First-principles data

formula, space group, system, theory, remark, result
4H-SiC, -, "Cᵢ-Mg_{Si} complex, cubic-like Si lattice site (k), N↑ − N↓ = 1 at charge +1 and 0 at charge 0 (moments in μB), local-minimum but not lowest-energy structure at charge 0", DD-r2SCAN, it has rearranged away from the named sites, (+1/0) defect level above the top of the valence band 1.32 eV; (+1/0) defect level below the bottom of the conduction band 2.18 eV
ordered Hf₀.₅Zr₀.₅O₂, "Pc, #7", "point defect Ta_{Hf}, total spin moment of 0 μB in the -3 charge state and 1 μB in the -4 charge state", DFT-r2SCAN, one charge would lose its carrier to a band; the host itself traps this carrier about as well; this method missed its lab check, (−3/−4) defect level above the top of the valence band 4.63 eV; (−3/−4) defect level below the bottom of the conduction band -0.17 eV
α-quartz SiO₂, "P3₂21, #154", "Zr_{Si}-Ga_{Si} complex, total spin moment of 1 μB in the 0 charge state and 0 μB in the -1 charge state", DFT-HSE06, the pair isn't bound at some charges, (0/−1) defect level above the top of the valence band 1.66 eV; (0/−1) defect level below the bottom of the conduction band 6.16 eV
β-Ga₂O₃, "C2/m, #12", "point defect K_{Ga}, on Ga bonded to 4 O at 1.84 Å on average, magnetization 4 μB per cell at charge +2 and 3 μB per cell at charge +1, not the lowest-energy form at charge +1", HISS, the same atoms are lower as another defect; the spin is unsure; this method missed its lab check, (+2/+1) defect level above the top of the valence band 0.89 eV; (+2/+1) defect level below the bottom of the conduction band 4.50 eV